Simulation summary

## rhombohedral rubidium lithium phosphide RbLi2P (space group R-3m, rhombohedral)
RPA@r2SCAN results
remark: doubtful: it includes the strain energy of another functional's geometry
formation energy: -0.7 eV per atom